Calculated properties

C17H20N2O (P1) by r2SCAN+rVV10 shifted to the HSE06 gap → refractive index at 589 nm in a direction 48° from the a axis 1.67, RI at 589 nm (29° from the c axis) 1.79, refractive index n at 43° from [010] (λ = 589 nm) 1.90
SrMg2N2 (P-3m1) by GW (G₀W₀@r2SCAN) → computed energy gap 3.36 eV
Eu2O2S (P-3m1) by r2SCAN → formation enthalpy -2.84 eV atom⁻¹
intermetallic HfVFe (Imma) by r2SCAN → electric field gradient (EFG) Vzz at hafnium nuclei 5.95 ×10²¹ V/m², Hf-site field-gradient asymmetry parameter 0.05, magnitude of the Hf quadrupole coupling constant 485 MHz, frequency of the uppermost Hf NQR line 104 MHz, electric field gradient (EFG) Vzz at vanadium nuclei -1.15 ×10²¹ V/m², V-site field-gradient asymmetry parameter 0.12
rubidium silver iron fluoride Rb2AgFeF6 (Fm-3m) by r2SCAN+U → formation enthalpy -2.58 eV atom⁻¹
lithium gadolinium antimonide Li3GdSb2 (P-3m1) by r2SCAN → effective mass of electrons in the (001) plane 0.31 m0, electron effective mass along c 0.49 m0
intermetallic Pd4AuBi (C2/m) by r2SCAN → Pd 4d orbital occupancy per atom 9.4, barycentre of the filled part of the Pd 4d band referenced to the Fermi energy -2.47 eV, Au 5d orbital occupancy per atom 9.7, barycentre of the filled part of the Au 5d band referenced to the Fermi energy -4.34 eV, Bi 6s orbital occupancy per atom 1.7, barycentre of the filled part of the Bi 6s band referenced to the Fermi energy -11.36 eV
SrCaCoO4 (P-1) by r2SCAN+U → magnitude of the Ca quadrupole coupling constant 2.90 MHz, frequency of the uppermost Ca NQR line 0.601 MHz, electric field gradient (EFG) Vzz at cobalt nuclei 4.57 ×10²¹ V/m², Co-site field-gradient asymmetry parameter 0.47, magnitude of the Co quadrupole coupling constant 46.4 MHz, frequency of the uppermost Co NQR line 9.73 MHz
tantalum vanadium phosphide Ta2V3P2 (C2/m) by r2SCAN → imaginary part of the interband dielectric function at 3 eV 17, imaginary part of the interband dielectric function at 5 eV 11
intermetallic YAuGa3 (I4mm) by r2SCAN → electric field gradient (EFG) Vzz at yttrium nuclei 5.19 ×10²¹ V/m², Y-site field-gradient asymmetry parameter 0.00
Nb4GaB2P (P-6m2) by r2SCAN → electric field gradient (EFG) Vzz at gallium nuclei -13.0 ×10²¹ V/m², Ga-site field-gradient asymmetry parameter 0.00, magnitude of the Ga quadrupole coupling constant 53.9 MHz, frequency of the uppermost Ga NQR line 26.9 MHz, electric field gradient (EFG) Vzz at boron nuclei 0.05 ×10²¹ V/m², B-site field-gradient asymmetry parameter 0.00
C6H10N4O8S2Zn (P-1) by r2SCAN+rVV10 → elastic shear modulus 14.9 GPa, elastic modulus (E) 38.7 GPa, Poisson's ratio 0.30, crystallographic density Dx 2.19 g cm⁻³, bulk modulus 31.0 GPa, universal anisotropy factor AU 1.7